Calculated properties

the gas-phase silylation Ru(CH3)Cp(CO)2 + SiH4 → Ru(SiH3)Cp(CO)2 + CH4 by transition-state theory with Eckart tunneling on ωB97M-V//ωB97X-D3(BJ) (remark: not checked against measurements; part of the path wasn't followed, so the barrier may be higher) => log10 k at 100 °C (high-pressure limit, k in cm³ molecule⁻¹ s⁻¹) -35.2, log10 k at 200 °C (high-pressure limit, k in cm³ molecule⁻¹ s⁻¹) -30.5, log10 k at 300 °C (high-pressure limit, k in cm³ molecule⁻¹ s⁻¹) -27.4, log10 k at 400 °C (high-pressure limit, k in cm³ molecule⁻¹ s⁻¹) -25.1
gas-phase abstraction from TaCl5 by CH3 to form TaCl4 and CH3Cl by transition-state theory with Eckart tunneling on PBE0-D3(BJ)//ωB97X-D3(BJ) (remark: not checked against measurements; strong spin-orbit coupling is left out) => log10 k at 100 °C (high-pressure limit, k in cm³ molecule⁻¹ s⁻¹) -16.5, log10 k at 200 °C (high-pressure limit, k in cm³ molecule⁻¹ s⁻¹) -15.7, log10 k at 300 °C (high-pressure limit, k in cm³ molecule⁻¹ s⁻¹) -15.1, log10 k at 400 °C (high-pressure limit, k in cm³ molecule⁻¹ s⁻¹) -14.7
gas-phase reaction NH3 + SiH(OSiH3)3 → H2 + Si(NH2)(OSiH3)3, second reactant: a molecular model of a hydride; surface modeled: silica by transition-state theory with Eckart tunneling on r2SCAN-D4//ωB97X-D3(BJ) (remark: not checked against measurements) => log10 k at 100 °C (high-pressure limit, k in cm³ molecule⁻¹ s⁻¹) -32.2, log10 k at 200 °C (high-pressure limit, k in cm³ molecule⁻¹ s⁻¹) -28.3, log10 k at 300 °C (high-pressure limit, k in cm³ molecule⁻¹ s⁻¹) -25.7, log10 k at 400 °C (high-pressure limit, k in cm³ molecule⁻¹ s⁻¹) -23.9
reaction of Zn(C2H5)2 with HCOOH to form Zn(C2H5)(HCOO) and C2H6 in the gas phase by transition-state theory with Eckart tunneling on r2SCAN-D4//ωB97X-D3(BJ) (remark: the same calculation in ωB97M-V missed its lab check on rates) => log10 k at 100 °C (high-pressure limit, k in cm³ molecule⁻¹ s⁻¹) -12.5, log10 k at 200 °C (high-pressure limit, k in cm³ molecule⁻¹ s⁻¹) -13.0, log10 k at 300 °C (high-pressure limit, k in cm³ molecule⁻¹ s⁻¹) -13.3, log10 k at 400 °C (high-pressure limit, k in cm³ molecule⁻¹ s⁻¹) -13.5
vapor-phase conversion of NbF5 and Si2H6 into NbHF4 and SiH3SiH2F by exchange of ligands by transition-state theory with Eckart tunneling on PW6B95-D3(BJ)//ωB97X-D3(BJ) (remark: not checked against measurements) => log10 k at 100 °C (high-pressure limit, k in cm³ molecule⁻¹ s⁻¹) -23.8, log10 k at 200 °C (high-pressure limit, k in cm³ molecule⁻¹ s⁻¹) -21.7, log10 k at 300 °C (high-pressure limit, k in cm³ molecule⁻¹ s⁻¹) -20.4, log10 k at 400 °C (high-pressure limit, k in cm³ molecule⁻¹ s⁻¹) -19.4
gas-phase abstraction Ru(EtCp)(dmpd) + OH → Ru(CH3C(CH2)CHC(CH2)CH2)(EtCp) + H2O, dmpd: 2,4-dimethylpentadienyl by transition-state theory with Eckart tunneling on ωB97M-V//ωB97X-D3(BJ) (remark: not checked against measurements; part of the path wasn't followed, so the barrier may be higher; overstated, as the saddle lies below the reactants) => log10 k at 100 °C (high-pressure limit, k in cm³ molecule⁻¹ s⁻¹) -11.9, log10 k at 200 °C (high-pressure limit, k in cm³ molecule⁻¹ s⁻¹) -12.2, log10 k at 300 °C (high-pressure limit, k in cm³ molecule⁻¹ s⁻¹) -12.4, log10 k at 400 °C (high-pressure limit, k in cm³ molecule⁻¹ s⁻¹) -12.5
gas-phase ligand exchange MoH2Cp2 + BCl3 → MoHCp2Cl + BHCl2 by transition-state theory with Eckart tunneling on PBE0-D3(BJ)//ωB97X-D3(BJ) (remark: not checked against measurements) => log10 k at 100 °C (high-pressure limit, k in cm³ molecule⁻¹ s⁻¹) -20.1, log10 k at 200 °C (high-pressure limit, k in cm³ molecule⁻¹ s⁻¹) -19.1, log10 k at 300 °C (high-pressure limit, k in cm³ molecule⁻¹ s⁻¹) -18.4, log10 k at 400 °C (high-pressure limit, k in cm³ molecule⁻¹ s⁻¹) -17.9
vapor-phase oxidative addition (OA) step RuCl2(CO)2 + NH3 → RuH(NH2)Cl2(CO)2 by transition-state theory with Eckart tunneling on PBE0-D3(BJ)//ωB97X-D3(BJ) (remark: the same calculation in ωB97M-V missed its lab check on rates; may be far slower at low pressure; the pair may be trapped as a complex) => log10 k at 100 °C (high-pressure limit, k in cm³ molecule⁻¹ s⁻¹) -25.7, log10 k at 200 °C (high-pressure limit, k in cm³ molecule⁻¹ s⁻¹) -23.1, log10 k at 300 °C (high-pressure limit, k in cm³ molecule⁻¹ s⁻¹) -21.4, log10 k at 400 °C (high-pressure limit, k in cm³ molecule⁻¹ s⁻¹) -20.2
gas-phase reaction MoOF4 + Si(NH2)4 → Mo(NHSi(NH2)3)(OH)F4, second reactant: a molecular model of an amino group; surface modeled: silicon nitride by transition-state theory with Eckart tunneling on PW6B95-D3(BJ)//ωB97X-D3(BJ) (remark: not checked against measurements; another of the model's groups binds in the highest saddle, which may lie too low; part of the path wasn't followed, so the barrier may be higher) => log10 k at 100 °C (high-pressure limit, k in cm³ molecule⁻¹ s⁻¹) -27.0, log10 k at 200 °C (high-pressure limit, k in cm³ molecule⁻¹ s⁻¹) -24.7, log10 k at 300 °C (high-pressure limit, k in cm³ molecule⁻¹ s⁻¹) -23.2, log10 k at 400 °C (high-pressure limit, k in cm³ molecule⁻¹ s⁻¹) -22.1
vapor-phase conversion of MoOF4 and SiH(CH3)3 into MoH(O)F3 and SiF(CH3)3 by exchange of ligands by transition-state theory with Eckart tunneling on r2SCAN-D4//ωB97X-D3(BJ) (remark: not checked against measurements; part of the path wasn't followed, so the barrier may be higher) => log10 k at 100 °C (high-pressure limit, k in cm³ molecule⁻¹ s⁻¹) -23.4, log10 k at 200 °C (high-pressure limit, k in cm³ molecule⁻¹ s⁻¹) -21.6, log10 k at 300 °C (high-pressure limit, k in cm³ molecule⁻¹ s⁻¹) -20.4, log10 k at 400 °C (high-pressure limit, k in cm³ molecule⁻¹ s⁻¹) -19.5
the gas-phase addition WOCl4 + SiH4 → WH(SiH3O)Cl4 by transition-state theory with Eckart tunneling on PW6B95-D3(BJ)//ωB97X-D3(BJ) (remark: not checked against measurements; may be far slower at low pressure) => log10 k at 100 °C (high-pressure limit, k in cm³ molecule⁻¹ s⁻¹) -26.5, log10 k at 200 °C (high-pressure limit, k in cm³ molecule⁻¹ s⁻¹) -23.7, log10 k at 300 °C (high-pressure limit, k in cm³ molecule⁻¹ s⁻¹) -21.8, log10 k at 400 °C (high-pressure limit, k in cm³ molecule⁻¹ s⁻¹) -20.5
the gas-phase oxidative addition IrCl3 + NH3 → IrH(NH2)Cl3 by transition-state theory with Eckart tunneling on ωB97M-V//ωB97X-D3(BJ) (remark: this method missed its lab check on rates; needs a change of spin, so may be far slower; may be far slower at low pressure; the pair may be trapped as a complex; strong spin-orbit coupling is left out) => log10 of the high-pressure-limit rate constant (cm³ molecule⁻¹ s⁻¹) for the triplet pathway at 100 °C -14.1, log10 of the high-pressure-limit rate constant (cm³ molecule⁻¹ s⁻¹) for the triplet pathway at 200 °C -14.1, log10 of the high-pressure-limit rate constant (cm³ molecule⁻¹ s⁻¹) for the triplet pathway at 300 °C -14.0, log10 of the high-pressure-limit rate constant (cm³ molecule⁻¹ s⁻¹) for the triplet pathway at 400 °C -13.8
the gas-phase protolysis MoOCl4 + HN(CH3)2 → MoO(N(CH3)2)Cl3 + HCl by transition-state theory with Eckart tunneling on PBE0-D3(BJ)//ωB97X-D3(BJ) (remark: the same calculation in ωB97M-V missed its lab check on rates) => log10 k at 100 °C (high-pressure limit, k in cm³ molecule⁻¹ s⁻¹) -17.5, log10 k at 200 °C (high-pressure limit, k in cm³ molecule⁻¹ s⁻¹) -16.9, log10 k at 300 °C (high-pressure limit, k in cm³ molecule⁻¹ s⁻¹) -16.5, log10 k at 400 °C (high-pressure limit, k in cm³ molecule⁻¹ s⁻¹) -16.1
abstraction Ga(C2H5)3(g) + H(g) → Ga(C2H4)(C2H5)2(g) + H2(g) by transition-state theory with Eckart tunneling on PBE0-D3(BJ)//ωB97X-D3(BJ) => log10 k at 100 °C (high-pressure limit, k in cm³ molecule⁻¹ s⁻¹) -11.9, log10 k at 200 °C (high-pressure limit, k in cm³ molecule⁻¹ s⁻¹) -11.7, log10 k at 300 °C (high-pressure limit, k in cm³ molecule⁻¹ s⁻¹) -11.5, log10 k at 400 °C (high-pressure limit, k in cm³ molecule⁻¹ s⁻¹) -11.3
gas-phase abstraction from NbF5 by SiCl3 to form NbF4 and SiCl3F by transition-state theory with Eckart tunneling on r2SCAN-D4//ωB97X-D3(BJ) (remark: not checked against measurements) => log10 k at 100 °C (high-pressure limit, k in cm³ molecule⁻¹ s⁻¹) -15.6, log10 k at 200 °C (high-pressure limit, k in cm³ molecule⁻¹ s⁻¹) -15.5, log10 k at 300 °C (high-pressure limit, k in cm³ molecule⁻¹ s⁻¹) -15.4, log10 k at 400 °C (high-pressure limit, k in cm³ molecule⁻¹ s⁻¹) -15.3
gas-phase reaction WCl5 + Si(NH2)4 → W(NHSi(NH2)3)Cl4 + HCl, second reactant: a molecular model of an amino group; surface modeled: silicon nitride by transition-state theory with Eckart tunneling on r2SCAN-D4//ωB97X-D3(BJ) (ωB97X-V for some structures) (remark: not checked against measurements; another of the model's groups binds in the highest saddle, which may lie too low; a far lower saddle may exist; overstated, as the saddle lies below the reactants; strong spin-orbit coupling is left out) => log10 k at 100 °C (high-pressure limit, k in cm³ molecule⁻¹ s⁻¹) -14.5, log10 k at 200 °C (high-pressure limit, k in cm³ molecule⁻¹ s⁻¹) -14.8, log10 k at 300 °C (high-pressure limit, k in cm³ molecule⁻¹ s⁻¹) -15.0, log10 k at 400 °C (high-pressure limit, k in cm³ molecule⁻¹ s⁻¹) -15.1
the gas-phase abstraction Hf(N(CH3)2)4 + H → Hf(CH3NCH2)(N(CH3)2)3 + H2 by transition-state theory with Eckart tunneling on r2SCAN-D4//ωB97X-D3(BJ) (remark: not checked against measurements) => log10 k at 100 °C (high-pressure limit, k in cm³ molecule⁻¹ s⁻¹) -8.7, log10 k at 200 °C (high-pressure limit, k in cm³ molecule⁻¹ s⁻¹) -8.8, log10 k at 300 °C (high-pressure limit, k in cm³ molecule⁻¹ s⁻¹) -8.9, log10 k at 400 °C (high-pressure limit, k in cm³ molecule⁻¹ s⁻¹) -9.0
gas-phase reaction HN(CH3)2 + cyclo[OSiH2OSiH2] → CH3N(CH3)SiH2OSiH2OH, second reactant: a molecular model of a siloxane ring of two Si; surface modeled: silica by transition-state theory with Eckart tunneling on ωB97M-V//ωB97X-D3(BJ) (remark: not checked against measurements; overstated, as the saddle lies below the reactants) => log10 k at 100 °C (high-pressure limit, k in cm³ molecule⁻¹ s⁻¹) -15.5, log10 k at 200 °C (high-pressure limit, k in cm³ molecule⁻¹ s⁻¹) -15.2, log10 k at 300 °C (high-pressure limit, k in cm³ molecule⁻¹ s⁻¹) -15.0, log10 k at 400 °C (high-pressure limit, k in cm³ molecule⁻¹ s⁻¹) -14.9
formation of Mo(HCOO)(OH)Cl2 from MoO2Cl2 and HCHO via gas-phase addition by transition-state theory with Eckart tunneling on ωB97M-V//ωB97X-D3(BJ) (remark: not checked against measurements; needs a change of spin, so may be far slower; may be far slower at low pressure) => log₁₀ k_∞ at 100 °C (singlet PES, k_∞ in cm³ molec⁻¹ s⁻¹) -43.2, log₁₀ k_∞ at 200 °C (singlet PES, k_∞ in cm³ molec⁻¹ s⁻¹) -37.7, log₁₀ k_∞ at 300 °C (singlet PES, k_∞ in cm³ molec⁻¹ s⁻¹) -33.9, log₁₀ k_∞ at 400 °C (singlet PES, k_∞ in cm³ molec⁻¹ s⁻¹) -31.2
vapor-phase conversion of VOCl3 and AlH3 into VH(O)Cl2 and AlH2Cl by exchange of ligands by transition-state theory with Eckart tunneling on CCSD(T)//ωB97X-D3(BJ) (remark: not checked against measurements; in ωB97M-V at 300 °C it's limited by collisions, so only an upper bound; overstated, as the saddle lies below the reactants; the pair may be trapped as a complex; its basis overbinds saddles with such heavy atoms, so the barrier is probably too low) => log10 k at 100 °C (high-pressure limit, k in cm³ molecule⁻¹ s⁻¹) -9.4, log10 k at 200 °C (high-pressure limit, k in cm³ molecule⁻¹ s⁻¹) -9.5, log10 k at 300 °C (high-pressure limit, k in cm³ molecule⁻¹ s⁻¹) -9.9, log10 k at 400 °C (high-pressure limit, k in cm³ molecule⁻¹ s⁻¹) -10.3
gas-phase protolysis Ru(EtCp)2 + HCl → Ru(EtCp)Cl + EtCpH, EtCpH: 1-ethylcyclopentadiene by transition-state theory with Eckart tunneling on ωB97M-V//ωB97X-D3(BJ) (remark: this method missed its lab check on rates) => log10 k at 100 °C (high-pressure limit, k in cm³ molecule⁻¹ s⁻¹) -33.0, log10 k at 200 °C (high-pressure limit, k in cm³ molecule⁻¹ s⁻¹) -28.6, log10 k at 300 °C (high-pressure limit, k in cm³ molecule⁻¹ s⁻¹) -25.9, log10 k at 400 °C (high-pressure limit, k in cm³ molecule⁻¹ s⁻¹) -24.0
gas-phase abstraction from Al(C2H5)3 by CH3 to form Al(C2H4)(C2H5)2 and CH4 by transition-state theory with Eckart tunneling on PW6B95-D3(BJ)//ωB97X-D3(BJ) => log10 k at 100 °C (high-pressure limit, k in cm³ molecule⁻¹ s⁻¹) -16.8, log10 k at 200 °C (high-pressure limit, k in cm³ molecule⁻¹ s⁻¹) -16.1, log10 k at 300 °C (high-pressure limit, k in cm³ molecule⁻¹ s⁻¹) -15.6, log10 k at 400 °C (high-pressure limit, k in cm³ molecule⁻¹ s⁻¹) -15.1
gas-phase abstraction Ru(dmbd)(CO)3 + H → Ru(CH3C(CH2)C(CH2)CH2)(CO)3 + H2, dmbd: 2,3-dimethylbutadiene by transition-state theory with Eckart tunneling on PBE0-D3(BJ)//ωB97X-D3(BJ) (remark: not checked against measurements) => log10 k at 100 °C (high-pressure limit, k in cm³ molecule⁻¹ s⁻¹) -13.5, log10 k at 200 °C (high-pressure limit, k in cm³ molecule⁻¹ s⁻¹) -13.0, log10 k at 300 °C (high-pressure limit, k in cm³ molecule⁻¹ s⁻¹) -12.6, log10 k at 400 °C (high-pressure limit, k in cm³ molecule⁻¹ s⁻¹) -12.3
the gas-phase addition VOCl3 + SiH4 → VH(SiH3O)Cl3 by transition-state theory with Eckart tunneling on CCSD(T)//ωB97X-D3(BJ) (remark: not checked against measurements; may be far slower at low pressure; its basis overbinds saddles with such heavy atoms, so the barrier is probably too low) => log10 k at 100 °C (high-pressure limit, k in cm³ molecule⁻¹ s⁻¹) -29.2, log10 k at 200 °C (high-pressure limit, k in cm³ molecule⁻¹ s⁻¹) -25.8, log10 k at 300 °C (high-pressure limit, k in cm³ molecule⁻¹ s⁻¹) -23.6, log10 k at 400 °C (high-pressure limit, k in cm³ molecule⁻¹ s⁻¹) -22.0